Calculated properties

- Fe5Rh3 (space group Im-3m): DFT-LDA total magnetic moment per atom 2.1 Bohr magnetons per atom
- YZrCo2 (space group P4/mmm), (110) surface plane, film thickness 4.5 Å: DFT-LDA total magnetic moment per atom 0.0 Bohr magnetons per atom